[PBEsol] NiSi2 (Fm-3m), C interstitial defect (remark: not checked against measurements; the real crystal may never be dilute in its defects): formation energy above that of the most favorable C site, at the Ni-rich extreme where the formation energy of a native defect falls to zero = 0.06 eV, formation energy above that of the most favorable C site, at the Si-rich extreme where the formation energy of a native defect falls to zero = 1.48 eV, relative formation energy of C (most stable site = 0) at chemical potentials midway between the two limits = 0.77 eV
[transition-state theory on r2SCAN+rVV10] fluorine-functionalized amorphous Al2O3 at a coverage of 7.2 F/nm², reaction MoO2Cl2 → MoO2Cl* + Cl* at a full inhibitor layer of aniline (bound by aniline → aniline*; 0.9 per nm²), A = 1.11 nm², P = 10 Pa (remark: not checked against measurements; from a constrained structure, not a true saddle; one patch of a glass that a learned potential made; the constraint may raise the top; the slab has a lower form; with estimated vibrations): Arrhenius activation energy of the reaction from the adsorbed state at 400 °C = 0.64 eV, log10 A (s⁻¹), reaction from the adsorbed state, 400 °C = 13.2, log k (base 10, k in s⁻¹) for the surface reaction from the adsorbed state at 400 °C = 8.4, log10 of the site-normalized forward reaction rate in s⁻¹ at 400 °C, treating the reaction as irreversible = 2.4
[HSE06 ΔSCF on r2SCAN+rVV10 geometries] bare, unpassivated (110) InP, surface In atom (bonded to 3 P, and to N of the adsorbate; 0.1 Å below the adsorbate-free surface's top heavy atom) beside the adsorbed product of the step SiMe3(NMe2) → SiMe3* + NMe2*, θ = 0.68 nm⁻² (remark: its lab check passed, but had no case like this; the product may have lower forms): E_B(In 3d5/2) − E_B(substrate In 3d5/2) = -0.41 eV
[HSE06] Si, pair made of substitutional Al and a Fe interstitial defect, charge +1, spin 2, about Cs symmetry, nucleus: Si with 3 Si at 2.35 to 2.36 Å, 1 Al at 2.46 Å and 1 Fe at 2.80 Å, 2.8 Å from the atom with the most spin (remark: the isotropic part lacks core polarization): smallest-magnitude principal value of the ²⁹Si hyperfine tensor = -8.40 MHz, ²⁹Si A-tensor principal component of second-largest magnitude = -8.64 MHz, largest-magnitude principal value of the ²⁹Si hyperfine tensor = -11.3 MHz